Calculated properties

## ferroelectric orthorhombic hafnium dioxide, interstitial H next to a N-for-O substitution, charge +1, spin 1/2, on the O site with 3 Hf at a mean 2.10 Å, about C1 symmetry, nucleus: O with 3 Hf at 2.05 to 2.14 Å, 2.88 Å from the atom with the most spin
r2SCAN on HSE06 geometries results
remark: this charge is never the stable one; the electron may be partly the host's own; in a test radical the isotropic part was over 25% off the all-electron value
¹⁷O hyperfine coupling (A_xx + A_yy + A_zz)/3: -5.00 MHz
¹⁷O dipolar hyperfine coupling T (A∥ = a_iso + 2T): -4.87 MHz

## theta-aluminium oxide (space group C2/m, monoclinic), Si-for-Al substitution next to a N-for-O substitution, charge +1, spin 1/2, on the Al site with 4 O at a mean 1.77 Å and the O site with 3 Al at a mean 1.79 Å, about C1 symmetry, nucleus: O with 3 Al at 1.76 to 1.88 Å, 2.73 Å from the atom with the most spin
PBEsol on HSE06 geometries results
¹⁷O hyperfine coupling (A_xx + A_yy + A_zz)/3: -0.81 MHz
¹⁷O dipolar hyperfine coupling T (A∥ = a_iso + 2T): -4.15 MHz
eQV_zz/h at the ¹⁷O nucleus: 2.60 MHz
net spin within the atom's Voronoi cell: 0.023 electrons

## ordered Hf0.5Zr0.5O2 (space group Pc, monoclinic), Cr-for-Hf substitution, polar orthorhombic phase, Hf and Zr in alternate (001) planes, charge -1, spin 3/2, about C1 symmetry, nucleus: O with 1 Cr at 2.10 Å, 2 Zr at 2.13 to 2.30 Å and 1 Hf at 2.24 Å, 2.1 Å from the atom with the most spin
PBEsol on HSE06 geometries results
¹⁷O hyperfine coupling (A_xx + A_yy + A_zz)/3: 2.33 MHz
¹⁷O dipolar hyperfine coupling T (A∥ = a_iso + 2T): 1.08 MHz
net spin within the atom's Voronoi cell: 0.011 electrons

## cubic yttrium(III) oxide, O vacancy next to a Ca-for-Y substitution, charge 0, spin 1/2, on the Y site with 6 O at a mean 2.28 Å, about C1 symmetry, nucleus: O with 4 Y at 2.22 to 2.36 Å, 2.22 Å from the atom with the most spin
DD-PBE0 on HSE06 geometries results
¹⁷O hyperfine coupling (A_xx + A_yy + A_zz)/3: -11.6 MHz
¹⁷O dipolar hyperfine coupling T (A∥ = a_iso + 2T): -2.92 MHz
eQV_zz/h at the ¹⁷O nucleus: 0.82 MHz
net spin within the atom's Voronoi cell: 0.048 electrons

## monoclinic zirconium oxide (space group P21/c, monoclinic), Ta-for-Zr substitution, charge 0, spin 1/2, about C1 symmetry, nucleus: O with 1 Ta at 2.01 Å and 2 Zr at 2.10 to 2.16 Å, 2.01 Å from the atom with the most spin
PBEsol on HSE06 geometries results
¹⁷O hyperfine coupling (A_xx + A_yy + A_zz)/3: 3.52 MHz
¹⁷O dipolar hyperfine coupling T (A∥ = a_iso + 2T): -1.94 MHz
eQV_zz/h at the ¹⁷O nucleus: -1.37 MHz
net spin within the atom's Voronoi cell: 0.023 electrons

## rutile TiO2 (space group P42/mnm), Pt on Ti's site, charge -1, spin 1/2, about D2h symmetry, nucleus: O with 2 Ti at 1.91 to 1.95 Å and 1 Pt at 2.02 Å, 2.02 Å from the atom with the most spin, mean of 4 alike
HSE06 hybrid DFT results
¹⁷O hyperfine coupling (A_xx + A_yy + A_zz)/3: -13.7 MHz
¹⁷O dipolar hyperfine coupling T (A∥ = a_iso + 2T): -1.00 MHz
eQV_zz/h at the ¹⁷O nucleus: -5.95 MHz
nuclear quadrupole coupling asymmetry η: 0.51
net spin within the atom's Voronoi cell: 0.005 electrons
l = 0 projected spin population in the atom's PAW sphere: 0.001 electrons

## alpha-quartz SiO2 (space group P3221), Ga on Si's site next to interstitial Cu, charge -1, spin 1/2, about C1 symmetry, nucleus: O with 2 Si at 1.62 Å, 3.0 Å from the atom with the most spin
PBEsol on HSE06 geometries results
remark: this charge is never the stable one
¹⁷O hyperfine coupling (A_xx + A_yy + A_zz)/3: -19.7 MHz
¹⁷O dipolar hyperfine coupling T (A∥ = a_iso + 2T): -1.81 MHz
eQV_zz/h at the ¹⁷O nucleus: -5.32 MHz
net spin within the atom's Voronoi cell: 0.023 electrons